First-principles data

* CdAl2S4 (I41/amd), Si substituting for Al, 1 in 8: DFT (LDA) energy of substitution 2.51 eV
* ordered FeS0.5Se0.5 (P4mm): rev-vdW-DF2 wavenumber of the lowest-lying optical phonon at the Brillouin zone centre (negative if imaginary) 185.5 cm⁻¹
* B2 CoFe: DFT-PBEsol a-axis length 2.810 Å, calculated density 8.591 g/cm^3, mean distance to the closest neighbouring atom 2.433 Å, smallest interatomic separation 2.433 Å; vs lab value: a = 2.86 Å (wairauite), density 8.23 g/cm³ (wairauite, calculated from X-ray cell)
* HfSnTe4 (Imma): optB86b-vdW density of states within about 0.4 eV of the Fermi energy 0.536 states/eV per atom
* graphite (C) (P63/mmc), sheet, 2 layers: vdW-DF2 cleaving energy 0.44 J/m2
* CsK3Na4Se4 (P-43m): PBEsol+D3 (remark: doubtful: the cell and its end members may not have kept one structure) mixing energy relative to KNaSe and CsNaSe in the F-43m structure 6.784 meV/atom
* ordered In0.4Al0.6P0.6As0.4 (R3m): HSEsol calculated E_g^dir 2.254 eV
* ordered Cd0.2Zn0.8S0.8Te0.2 (R3m): DFT-PBE heat of formation -0.63 eV per atom
* Na2CdSnS4 (I-42m), (001) surface, 13.1 Å film: HSE06@PBE electron affinity 5.28 eV
* Ru2P (Fm-3m): r²SCAN+rVV10 (remark: doubtful: it includes the strain energy of another functional's geometry) heat of formation -0.35 eV per atom
* Co2HfSi2 (I4/mmm): rSCAN density of states within about 0.4 eV of the Fermi energy 0.466 states/eV per atom
* In3As2Sb (I-4m2), (100) surface, 8.8 Å film: SCAN IP 4.81 eV
* SnGe (Imm2): DFT-r2SCAN density of states within about 0.4 eV of the Fermi energy 0.072 states/eV per atom
* VCoSi (F-43m): DFT-PBEsol elastic stiffness constant C44 118.5 GPa, ν_H 0.272
* tetragonal FeTe (P4/nmm), sheet, 4 layers: PBE+D3(BJ) mean distance to the closest neighbouring atom 2.558 Å, geometric thickness (center to center of the outermost atoms) 22.52 Å, mean interlayer d-spacing 6.280 Å
* SnSiO4 (Cmmm), neutral O vacancy (4-fold site), 24-atom cell: DFT-r2SCAN calculated largest eigenvalue gap in the neighborhood of the Fermi level 2.774 eV, calculated highest occupied to lowest unoccupied eigenvalue gap 2.774 eV